First-principles data

* otherwise H-passivated Si(001)-2×1 surface with rebonded SB steps, reaction PH3(g) → PH2* + H* (dissociative adsorption) at the two atoms of the upper terrace's last dimer (bare Si and bare Si), 4.73 nm² cell: HSE06-D3(BJ)//r2SCAN+rVV10 with a CCSD(T) cluster correction (remark: not checked against measurements) E$_{ads}$ of the unreacted molecule (negative = bound) -0.79 eV, E$_{rxn}$ (product vs. separated reactants) -2.27 eV
* amorphous SiO$_{2}$ slab with 4.1 Si-bound CH$_{3}$ groups per nm² of surface, etch step (*O)3Si(CH3) + HCl(g) → (*O)3SiCl + CH4(g) (HCl replacing CH3), at the Si that starts bonded to O at 1.61, O at 1.64, O at 1.66 and C at 1.84 Å, whose 1.84 Å bond breaks, 1.45 nm² cell: rev-vdW-DF2//r2SCAN+rVV10 (remark: not checked against measurements; one patch of a glass that a learned potential made; one site of one small amorphous model) adsorption energy ΔE$_{ads}$ of the unreacted species (more negative = more strongly bound) -0.37 eV